Computed values

According to DFT (PBEsol), monoclinic ordered Si0.5Ge2.5N4 in Cc, no. 9 (-2.4% biaxial strain in the (001) plane) has a cell volume per atom of 12 Å^3/atom. At the SevenNet-l3i5 (machine-learned potential) level, hexagonal ZrLu2N2S2 in P-6m2, no. 187 shows a cell volume per atom of 18 Å^3/atom. According to DFT (PBEsol), cubic cesium ruthenium oxide (CsRu2O6) in Fd-3m, no. 227 has a cell volume per atom of 14 Å^3/atom. According to DFT (PBEsol), Zr2PtNi in P4/mmm has a cell volume per atom of 17 Å^3/atom.